{"compound": "Si–Si bond rupture in aqueous medium with OH⁻ as the etching species (silicon represented by the cluster SiH(SiH3)2–SiH3)", "system": "extra explicit waters: 4, etchant: 1 M, mechanism: associative", "method": "ωB97M-V/SMD//B3LYP-D4", "remark": "this method missed its lab check", "Gibbs free energy of the reactant complex relative to the separated reactants at 25 °C [kJ/mol]": 29.0, "ΔG‡(TS1) vs. separated reactants (Si–O formation, 25 °C) [kJ/mol]": 46.0, "free-energy difference at 25 °C (first intermediate, an adduct, minus separated reactants) [kJ/mol]": 37.9, "free energy of the second transition state (Si–Si bond breaking) with respect to the isolated reactants at 25 °C [kJ/mol]": 57.3, "second-intermediate free energy referenced to the free reactants (bond broken, entering group bonded to the centre, 25 °C) [kJ/mol]": 46.9, "ΔG(separated reactants → H-transfer TS3) at 25 °C [kJ/mol]": 47.4}
{"compound": "Si–N bond cleavage by aqueous HF2⁻ in the silicon nitride cluster model Si(NH2)3-NH2", "system": "extra explicit waters: 2, etchant: 1 M, mechanism: associative", "method": "PBE0-D3(BJ)/SMD//B3LYP-D4", "remark": "this method missed its lab check", "Gibbs free energy of the reactant complex relative to the separated reactants at 25 °C [kJ/mol]": 18.8, "ΔG‡(TS1) vs. separated reactants (Si–F formation, 25 °C) [kJ/mol]": 47.0, "free-energy difference at 25 °C (first intermediate, an adduct, minus separated reactants) [kJ/mol]": -17.6, "G(INT2, adduct) − G(separated reactants) at 25 °C [kJ/mol]": -16.7, "G(TS2) − G(separated reactants) for the Si–N bond-breaking step at 25 °C [kJ/mol]": 10.1, "ΔG(separated reactants → product complex) at 25 °C [kJ/mol]": -55.5}
{"compound": "Si–N bond cleavage in Si(OH)3-NHSi(OH)3 (a silicon nitride cluster model) by OH⁻ with N(CH3)4⁺ in aqueous solution", "system": "3 additional explicit water molecules, 1 M preassociated etchant, associative pathway", "method": "ωB97M-V/SMD//B3LYP-D4", "remark": "this method missed its lab check", "Gibbs free energy of the reactant complex relative to the separated reactants at 25 °C [kJ/mol]": -30.3, "Gibbs free energy of the first transition state (Si-O bond formation and H transfer) relative to the separated reactants at 25 °C [kJ/mol]": 14.1, "free-energy difference at 25 °C (first intermediate, an adduct, minus separated reactants) [kJ/mol]": 1.5, "ΔG‡(TS2, H transfer) measured from the separated reactants at 25 °C [kJ/mol]": 25.0, "G(INT2, adduct) − G(separated reactants) at 25 °C [kJ/mol]": -25.7, "ΔG(separated reactants → Si-N cleavage TS3) at 25 °C [kJ/mol]": -19.8}
{"compound": "Si–O bond cleavage in Si(OH)3-OH via acid hydrolysis with H3O⁺ in water", "system": "A-type (associative) path, +1 explicit H2O, 1 M etchant", "method": "ωB97M-V/SMD//B3LYP-D4", "remark": "this method missed its lab check; with so few waters the separated reactants lie too high, so the etchant seems too reactive", "Gibbs free energy of the reactant complex relative to the separated reactants at 25 °C [kJ/mol]": 23.1, "ΔG(separated reactants → intermediate adduct) at 25 °C [kJ/mol]": 55.9, "ΔG(separated reactants → product complex) at 25 °C [kJ/mol]": 23.3}
{"compound": "Si-C scission of SiF3-CH2NH2 by F⁻ in water, modelling a low-k film before or after plasma exposure", "system": "extra explicit waters: 3, etchant: 1 M, mechanism: associative", "method": "ωB97M-V/SMD//B3LYP-D4", "remark": "this method missed its lab check", "Gibbs free energy of the reactant complex relative to the separated reactants at 25 °C [kJ/mol]": 35.8, "free-energy difference at 25 °C (first intermediate, an adduct, minus separated reactants) [kJ/mol]": -43.3, "Gibbs free energy change ΔG on going from the separated reactants to the second TS (Si–F bond formation) at 25 °C [kJ/mol]": -15.9, "G(INT2, adduct) − G(separated reactants) at 25 °C [kJ/mol]": -41.0, "Gibbs energy of the third transition state relative to the separated reactants (Si-C breaks and 3 H transfers, 25 °C) [kJ/mol]": 69.3, "ΔG(separated reactants → product complex) at 25 °C [kJ/mol]": -130.2}
{"compound": "Si cluster model SiH(SiH3)2-H undergoing Si-H oxidation by aqueous HO2⁻", "system": "2 extra explicit H2O, [etchant] = 1 M, multistep oxidation pathway", "method": "DLPNO-CCSD(T)/CBS//B3LYP-D4 plus ωB97M-V/SMD solvation", "remark": "this method missed its lab check", "Gibbs free energy of the reactant complex relative to the separated reactants at 25 °C [kJ/mol]": 32.2, "ΔG‡(TS1) vs. separated reactants (Si–O formation, 25 °C) [kJ/mol]": 37.8, "ΔG(separated reactants → intermediate adduct) at 25 °C [kJ/mol]": 33.1, "G(TS2) − G(separated reactants) for H–O bond making, Si–H and O–O bond breaking and H transfer at 25 °C [kJ/mol]": 73.9, "ΔG(separated reactants → product complex) at 25 °C [kJ/mol]": -421.6}
{"compound": "Si(C6H5)(OH)2-OSiH3 cluster (modelling a low-k film or a silane monolayer) undergoing Si-O bond cleavage by HF2⁻ in water", "system": "extra explicit waters: 3, etchant: 1 M, mechanism: associative", "method": "ωB97M-V/C-PCM//B3LYP-D4", "remark": "this method missed its lab check", "Gibbs free energy of the reactant complex relative to the separated reactants at 25 °C [kJ/mol]": 9.0, "ΔG‡(TS1) vs. separated reactants (Si–F formation, 25 °C) [kJ/mol]": 51.8, "free-energy difference at 25 °C (first intermediate, an adduct, minus separated reactants) [kJ/mol]": 33.4, "G(INT2, adduct) − G(separated reactants) at 25 °C [kJ/mol]": 39.0, "ΔG(separated reactants → Si-O cleavage TS3) at 25 °C [kJ/mol]": 42.8, "ΔG(separated reactants → product complex) at 25 °C [kJ/mol]": 9.2}
{"compound": "HF attack on the Si–N bond of Si(SiH3)2(NH2)–NHSiH3 (SiRN cluster model) in water", "system": "extra explicit waters: 3, etchant: 1 M, mechanism: associative", "method": "ωB97M-V/C-PCM//B3LYP-D4", "remark": "this method missed its lab check", "Gibbs free energy of the reactant complex relative to the separated reactants at 25 °C [kJ/mol]": 14.7, "ΔG‡(TS1) vs. separated reactants (Si–F formation, 25 °C) [kJ/mol]": 23.1, "free-energy difference at 25 °C (first intermediate, an adduct, minus separated reactants) [kJ/mol]": -27.3, "G(TS2, 2 H transfers) − G(separated reactants) at 25 °C [kJ/mol]": 41.7, "G(INT2, adduct) − G(separated reactants) at 25 °C [kJ/mol]": 4.8, "ΔG(separated reactants → product complex) at 25 °C [kJ/mol]": -56.2}
{"compound": "Sn–O bond-breaking reaction between HF2⁻ and SnF3-OSi(OH)3 (tin silicate in the cluster approximation) under aqueous conditions", "system": "3 additional explicit H₂O, etchant at 1 mol L⁻¹, path starting with binding of the new group at the metal center", "method": "ωB97M-V/C-PCM//B3LYP-D4", "remark": "this method missed its lab check; includes the metal's uptake of water; the metal may hold too few waters; forms with a further bridge, which can be much lower, were left out", "Gibbs free energy of the reactant complex relative to the separated reactants at 25 °C [kJ/mol]": -148.3, "ΔG‡(TS1) vs. separated reactants (Sn–F formation, 25 °C) [kJ/mol]": -102.9, "relative free energy ΔG of IM1 at 25 °C (bond still intact, new ligand other than water at the metal centre, separated reactants taken as zero) [kJ/mol]": -167.0, "G(TS2) − G(separated reactants) for the Sn–F bond-forming and H-transfer step at 25 °C [kJ/mol]": -108.9, "Gibbs free energy of the second intermediate (bond intact, new non-water ligand on the metal) relative to the separated reactants at 25 °C [kJ/mol]": -167.4, "ΔG(separated reactants → TS3) at 25 °C with 2 H transfers in TS3 [kJ/mol]": -173.7}
{"compound": "cleavage of the Si–N bond of the silicon nitride cluster model Si(NH2)3-NH2 by HF in aqueous solution", "system": "extra explicit waters: 4, etchant: 1 M, mechanism: associative", "method": "LC-ωPBE-D3(BJ)/SMD//B3LYP-D4", "remark": "this method missed its lab check", "Gibbs free energy of the reactant complex relative to the separated reactants at 25 °C [kJ/mol]": -8.1, "ΔG‡(TS1) vs. separated reactants (Si–F formation, 25 °C) [kJ/mol]": 13.6, "ΔG(separated reactants → intermediate adduct) at 25 °C [kJ/mol]": -48.3, "G(TS2) − G(separated reactants) for the Si–N bond-breaking step at 25 °C [kJ/mol]": -24.7, "ΔG(separated reactants → product complex) at 25 °C [kJ/mol]": -96.7}
{"compound": "oxidation of SiH(NH2)2-H at its Si-H bond by HO2⁻ in aqueous solution (cluster model of H-rich nitride or polysilazane)", "system": "3 extra explicit H2O, [etchant] = 1 M, multistep oxidation pathway", "method": "ωB97M-V/C-PCM//B3LYP-D4", "remark": "this method missed its lab check", "Gibbs free energy of the reactant complex relative to the separated reactants at 25 °C [kJ/mol]": 21.3, "Gibbs free energy of the first transition state (Si-O bond formation and H transfer) relative to the separated reactants at 25 °C [kJ/mol]": 44.1, "free-energy difference at 25 °C (first intermediate, an adduct, minus separated reactants) [kJ/mol]": 21.3, "ΔG‡(TS2, H transfer) measured from the separated reactants at 25 °C [kJ/mol]": 30.0, "G(INT2, adduct) − G(separated reactants) at 25 °C [kJ/mol]": 5.7, "ΔG of TS3 vs. separated reactants (Si-O bond forming, 2 H transfers, 25 °C) [kJ/mol]": 72.2}
{"compound": "aqueous cleavage of the Ge-H bond of Ge(GeH3)3-H (a cluster model of germanium) by F⁻ with NH4⁺", "system": "3 extra explicit H2O, [preassociated etchant] = 1 M, direct route, no adduct", "method": "ωB97M-V/SMD//B3LYP-D4", "remark": "this method missed its lab check", "Gibbs free energy of the reactant complex relative to the separated reactants at 25 °C [kJ/mol]": 24.7, "transition-state Gibbs energy with respect to the separated reactants at 25 °C (Ge-F bond forming, Ge-H bond breaking, hydrogen transfer) [kJ/mol]": 150.1, "ΔG(separated reactants → product complex) at 25 °C [kJ/mol]": 50.3}